Calculated properties

formula, space group, system, method, remark, result
Mg2ZnHgSe4, Cm, -, DFT (PBEsol), -, density 5.067 g cm⁻³; average nearest-neighbor distance 2.516 Å; cell parameter a 13.90 Å; b-axis lattice constant 4.186 Å; lattice constant c 7.214 Å; β angle of the conventional unit cell 100.2 °
Ga6NTa10, P-31m, "Ge dopant on a Ga site, 1/12 substitution", r2SCAN+SOC, doubtful: it includes the strain energy of another functional's geometry, substitution energy E_sub -0.27 eV
MoReS3Se, Cm, -, optB88-vdW, doubtful: it includes the strain energy of another functional's geometry, formation energy per atom -0.69 eV per atom
Br4MgPb, P2/m, "2D slab, 1L", TASK, -, hole effective mass (harmonic mean over directions) 0.890 mₑ
(100) Br6Li2MnTl surface, P-1, film thickness 10.4 Å, HSEsol, -, highest spin magnetic moment among all atomic sites 4.036 μB
(11-20) Br6CsSbSr surface, P312, film thickness 11.4 Å, HSE12, "doubtful: the cells may differ in a second way, such as a distortion that only some of them made, so their differences needn't come from the stated change", calculated E_g (direct) 3.665 eV
Co3FeGa2, P4/mmm, "Mn dopant on a Fe site, 1/4 substitution", hybrid DFT (HSE06), "doubtful: the cells may be in different spin or electronic states, so their differences needn't come from the stated change", electronic density of states near the Fermi level (within about 0.4 eV) 0.172 states/eV per atom; spin polarization ratio near the Fermi energy 14.72 %; total magnetization of the cell 22.43 μB
HfNiGe, Pnma, "(100) surface, 9.7 Å film", r2SCAN+rVV10, -, electronic density of states near the Fermi level (within about 0.2 eV) 0.506 states/eV per atom
(110) NbRh3Ti2 surface, P4/mmm, film thickness 6.2 Å, hybrid DFT (HSE06), -, calculated bandgap 0.00 eV
Ga4Al3P3Sb4, R3m, "Si substituting for P (site 3 of 3), 16.7% Si", DFT-LDA, doubtful, total magnetization of the cell 0.000 μB; highest spin magnetic moment among all atomic sites 0.000 μB
SrSn5, Immm, "(010) surface, 6.9 Å film", DFT (r2SCAN), -, γ_surf 0.60 J m-2
C2PtTi3, P63/mmc, "Si dopant on a C site, 1/16 substitution", hybrid DFT (HSE06), -, substitution energy E_sub 4.00 eV